[ωB97M-V//ωB97X-D3(BJ)] unimolecular decomposition of the free SiH(OSiH3) cation to H + Si(OSiH3)⁺ (remark: not checked against measurements): ΔE_diss(0 K) = 0.85 eV